[HSE06] Cu3PO4 (P-3m1): calculated direct band gap = 2.46 eV
[r2SCAN+rVV10] Ba6GeO2 (C2/m): formation energy from the elements = -1.42 eV/atom
[r2SCAN+U] Li2Ni3Si3O10 (C2/c): ΔG_OH* = 1.47 eV, overpotential for the oxygen evolution reaction (OER) = 0.95 V, free energy change from *OH to *O = 2.18 eV, absolute difference between 1.6 eV and the free energy change of the OH-to-O step = 0.58 eV
[r²SCAN] C14 NbMn2(21-30) slab: work function Φ = 3.97 eV
[r²SCAN] CaSmGa (P63/mmc): crystallographic density D_x = 5.39 g/cm³, energy relative to competing phases = -23 meV/atom, Fermi-level density of states = 0.14 per eV per atom
[r²SCAN] hexagonal Nb2Ni3Ga (P63/mmc): net spin moment = 0.44 μB per atom
[r²SCAN] Mg2InPN4 (Pmn21): B_0 = 157 GPa
[r2SCAN+rVV10] orthorhombic MgSnAsP (I212121): crystallographic density D_x = 3.97 g/cm³, energy relative to competing phases = 3 meV/atom, crystal binding energy relative to isolated atoms = 3.37 eV/atom